graphene (free-standing) with a divacancy whose 4 rim atoms are N instead of C, plus one Cl atom by r²SCAN+rVV10 (remark: a lower site may be missing; the atom probably desorbs more easily than it passes) -> zero-point vibrational correction to the crossing barrier from the adsorbed minimum 0.02 eV
one H atom on free-standing monolayer h-BN with a single B vacancy whose 3 rim atoms are replaced by O by r²SCAN+rVV10 (remark: the atom probably desorbs more easily than it passes) -> zero-point vibrational correction to the crossing barrier from the adsorbed minimum 0.14 eV
one Si atom on free-standing graphene with a single C vacancy whose 3 rim atoms are replaced by N by r²SCAN+rVV10 (remark: only between two bound sites, not for getting free; leaving the opening costs more) -> zero-point vibrational correction to the crossing barrier from the adsorbed minimum 0.03 eV
one P atom on unsupported pristine monolayer WS2 in the 1H phase by r²SCAN+rVV10 (remark: the atom probably desorbs more easily than it passes) -> zero-point vibrational correction to the crossing barrier from the adsorbed minimum 0.04 eV